Computed values

According to r2SCAN+rVV10, CdNa2Se2 (space group Cmc21, orthorhombic) has a D_calc of 4.26 g/cm³ and an atomization energy per atom of 2.87 eV per atom. According to r2SCAN+D4, BiCO2I3 (space group P4/mmm, tetragonal) has a D_calc of 4.57 g/cm³. According to r2SCAN+rVV10, ordered InTe0.25Se0.75 (space group P3m1, trigonal) has a D_calc of 5.50 g/cm³, a ΔE vs. competing phases of 15 meV per atom and an atomization energy per atom of 3.23 eV per atom. At the r2SCAN level, Cs3AlCl6 (space group Fm-3m) shows a D_calc of 3.09 g/cm³, a ΔE vs. competing phases of 48 meV per atom and an atomization energy per atom of 3.45 eV per atom. According to r2SCAN, KBO2 (space group Fd-3m, cubic) has a D_calc of 3.36 g/cm³. Experimentally, KBO2 (R-3c) has a density of 2.3 g/cm³ (298 K). At the r2SCAN level, BiSbO3 (space group P41, tetragonal) shows a D_calc of 7.83 g/cm³, a ΔE vs. competing phases of 31 meV per atom and an atomization energy per atom of 4.01 eV per atom. At the r2SCAN level, delta-Ti3Hg (space group Pm-3m) shows a D_calc of 7.94 g/cm³, a ΔE vs. competing phases of 32 meV per atom, an atomization energy per atom of 3.74 eV per atom and a density of states at the Fermi level of 0.60 per eV per atom.